{"compound": "monoclinic Ba2MgIn3", "space_group": "Cm", "system": "-1.5% biaxial strain in the (001) plane", "method": "r²SCAN", "unit-cell edge length a [Å]": 12.11, "lattice parameter b [Å]": 5.157, "unit-cell edge length c [Å]": 8.607, "density [g cm⁻³]": 5.499, "average nearest-neighbor distance [Å]": 3.184, "minimum first-shell distance around Ba [Å]": 3.521}